Computed values

Q: What does DFT-LDA give for Ge2BiSbTe6 [Cm, no. 8] (remark: doubtful: it includes the strain energy of another functional's geometry)?
A: The energy of mixing from GeBiTe3 and GeSbTe3 in the C2/m structure is 0.953 meV/atom.